Computed values

| formula | case | theory | remark | enthalpy at 298 K relative to the separated reactants [kJ/mol] |
|---|---|---|---|---|
| intermediate of the gas-phase ligand exchange Rh(acac)(cod) + AlH3 → RhH(cod) + AlH2(acac) | singlet, with both the old and the new bonds; acac: acetylacetonate, cod: 1,5-cyclooctadiene | PBE0-D3(BJ)//ωB97X-D3(BJ) | not checked against measurements | -149.1 |